Calculated properties

With r²SCAN+rVV10, we obtain for Sn2Se2S in Cmc21 an interband ε_2 at 3 eV of 16 and an interband ε_2 at 5 eV of 8.4.
Calculations on Nb2Ru2Zn in Cmcm with r2SCAN meta-GGA yield an interband ε_2 at 3 eV of 28 and an interband ε_2 at 5 eV of 12.
With r2SCAN meta-GGA, we obtain for AgCa3Cu8 in R3m an interband ε_2 at 3 eV of 6.8 and an interband ε_2 at 5 eV of 4.4.
Calculations on Ga9LaPd3 in C2/m with r2SCAN meta-GGA yield an interband ε_2 at 3 eV of 15 and an interband ε_2 at 5 eV of 8.1.
Calculations on Ba2NbO6Ti in Fm-3m with r²SCAN+U yield an interband ε_2 at 3 eV of 0.11 and an interband ε_2 at 5 eV of 5.4.
With r2SCAN meta-GGA, we obtain for In3RhSc3Sn2 in P-62m an interband ε_2 at 3 eV of 23 and an interband ε_2 at 5 eV of 8.3.
Calculations on Mg3Sb in I4/mmm with r2SCAN meta-GGA yield an interband ε_2 at 3 eV of 21 and an interband ε_2 at 5 eV of 3.7.
Calculations on Ag2GeSnSr in I4mm with r2SCAN meta-GGA yield an interband ε_2 at 0.5 eV of 27, an interband ε_2 at 0.75 eV of 19, an interband ε_2 at 1 eV of 12, an interband ε_2 at 1.25 eV of 9.8, an interband ε_2 at 1.5 eV of 8.1 and an interband ε_2 at 2 eV of 9.1.
With r2SCAN meta-GGA, we obtain for MoPt9Cu2 in P4/mmm an interband ε_2 at 3 eV of 16 and an interband ε_2 at 5 eV of 5.6.
With r2SCAN meta-GGA, we obtain for TiPd3Be2 in P4/mmm an interband ε_2 at 0.5 eV of 45, an interband ε_2 at 0.75 eV of 35, an interband ε_2 at 1 eV of 37, an interband ε_2 at 1.25 eV of 33, an interband ε_2 at 1.5 eV of 29 and an interband ε_2 at 2 eV of 18.
With r2SCAN meta-GGA, we obtain for Ta2FeCo3 in R-3m an interband ε_2 at 0.5 eV of 109, an interband ε_2 at 0.75 eV of 76, an interband ε_2 at 1 eV of 47, an interband ε_2 at 1.25 eV of 37, an interband ε_2 at 1.5 eV of 34 and an interband ε_2 at 2 eV of 28.
Calculations on Ga6LaPt in P4/mmm with r2SCAN meta-GGA yield an interband ε_2 at 3 eV of 21 and an interband ε_2 at 5 eV of 7.0.
With r2SCAN meta-GGA, we obtain for SrCuAg in P-6m2 an interband ε_2 at 3 eV of 6.2 and an interband ε_2 at 5 eV of 2.0.
Calculations on FeRhPd6 in P4/mmm with r2SCAN meta-GGA yield an interband ε_2 at 0.5 eV of 90, an interband ε_2 at 0.75 eV of 65, an interband ε_2 at 1 eV of 53, an interband ε_2 at 1.25 eV of 45, an interband ε_2 at 1.5 eV of 37 and an interband ε_2 at 2 eV of 27.
With r2SCAN meta-GGA, we obtain for Ti2W5 in R-3m an interband ε_2 at 0.5 eV of 90, an interband ε_2 at 0.75 eV of 49, an interband ε_2 at 1 eV of 38, an interband ε_2 at 1.25 eV of 34, an interband ε_2 at 1.5 eV of 27 and an interband ε_2 at 2 eV of 25.
With r2SCAN meta-GGA, we obtain for Ga5SrZn2 in Immm an interband ε_2 at 3 eV of 14 and an interband ε_2 at 5 eV of 3.9.
Calculations on BrCl4La4N in C2/m with r²SCAN+rVV10 yield an interband ε_2 at 3 eV of 2.1 and an interband ε_2 at 5 eV of 1.7.
With r2SCAN meta-GGA, we obtain for Ca5Zn4Al in P4/mmm an interband ε_2 at 3 eV of 6.0 and an interband ε_2 at 5 eV of 4.0.
Calculations on IrPd3Te8 in C2/m with r²SCAN+rVV10 yield an interband ε_2 at 0.5 eV of 84, an interband ε_2 at 0.75 eV of 61, an interband ε_2 at 1 eV of 43, an interband ε_2 at 1.25 eV of 36, an interband ε_2 at 1.5 eV of 31 and an interband ε_2 at 2 eV of 23.
With r²SCAN+rVV10, we obtain for GeSe3Si in P-31m an interband ε_2 at 0.5 eV of 12, an interband ε_2 at 0.75 eV of 5.4, an interband ε_2 at 1 eV of 2.0, an interband ε_2 at 1.25 eV of 3.3, an interband ε_2 at 1.5 eV of 3.5 and an interband ε_2 at 2 eV of 5.9.
Calculations on BaBiPt in Imma with r²SCAN+rVV10 yield an interband ε_2 at 3 eV of 9.1 and an interband ε_2 at 5 eV of 6.8.
Calculations on Mo6VW5 in Immm with r2SCAN meta-GGA yield an interband ε_2 at 0.5 eV of 22, an interband ε_2 at 0.75 eV of 26, an interband ε_2 at 1 eV of 29, an interband ε_2 at 1.25 eV of 29, an interband ε_2 at 1.5 eV of 30 and an interband ε_2 at 2 eV of 24.
Calculations on Al2Ga2Sr in P4/nmm with r2SCAN meta-GGA yield an interband ε_2 at 0.5 eV of 38, an interband ε_2 at 0.75 eV of 23, an interband ε_2 at 1 eV of 21, an interband ε_2 at 1.25 eV of 16, an interband ε_2 at 1.5 eV of 18 and an interband ε_2 at 2 eV of 29.
With r2SCAN meta-GGA, we obtain for LaGaAl2 in Cmcm an interband ε_2 at 3 eV of 13 and an interband ε_2 at 5 eV of 9.9.
With r2SCAN meta-GGA, we obtain for Ag4BiPd3 in I4/mmm an interband ε_2 at 3 eV of 9.6 and an interband ε_2 at 5 eV of 4.1.
With r2SCAN meta-GGA, we obtain for Rb4CePa3O12 in Im-3m an interband ε_2 at 3 eV of 1.4 and an interband ε_2 at 5 eV of 3.7.
Calculations on GaLaNi2 in R-3m with r2SCAN meta-GGA yield an interband ε_2 at 3 eV of 11 and an interband ε_2 at 5 eV of 5.7.
With r2SCAN meta-GGA, we obtain for IrNbNiV in Pmmm an interband ε_2 at 3 eV of 23 and an interband ε_2 at 5 eV of 11.
With r2SCAN meta-GGA, we obtain for BCFeSc in P4/nmm an interband ε_2 at 0.5 eV of 51, an interband ε_2 at 0.75 eV of 28, an interband ε_2 at 1 eV of 22, an interband ε_2 at 1.25 eV of 19, an interband ε_2 at 1.5 eV of 16 and an interband ε_2 at 2 eV of 16.
With r2SCAN meta-GGA, we obtain for Al3CaPt2 in P6/mmm an interband ε_2 at 0.5 eV of 118, an interband ε_2 at 0.75 eV of 76, an interband ε_2 at 1 eV of 43, an interband ε_2 at 1.25 eV of 29, an interband ε_2 at 1.5 eV of 22 and an interband ε_2 at 2 eV of 9.0.
With r2SCAN meta-GGA, we obtain for Al3CuGa2Y3 in P-62m an interband ε_2 at 0.5 eV of 51, an interband ε_2 at 0.75 eV of 36, an interband ε_2 at 1 eV of 24, an interband ε_2 at 1.25 eV of 28, an interband ε_2 at 1.5 eV of 29 and an interband ε_2 at 2 eV of 22.
Calculations on Rh2AlSi in Cmcm with r2SCAN meta-GGA yield an interband ε_2 at 3 eV of 9.3 and an interband ε_2 at 5 eV of 8.1.